{"compound": "a-InGaZnO4 model prepared by cooling at 270 K/ps", "system": "O atom (bonded to 1 Ga and 2 Zn; 3.07 Å from the defect) at an O vacancy holding two H (charge +2; as one H on metal and a hydroxyl; the missing O was bonded to 2 In, 1 Ga and 1 Zn; nearest metals Ga at 1.7 Å, Zn at 2.2 Å, In at 2.3 Å, In at 2.3 Å and In at 3.7 Å)", "method": "r2SCAN", "remark": "such values missed their lab check; a learned potential made the glass", "¹⁷O QCC (C_Q) [MHz]": 5.29, "quadrupolar asymmetry": 0.78}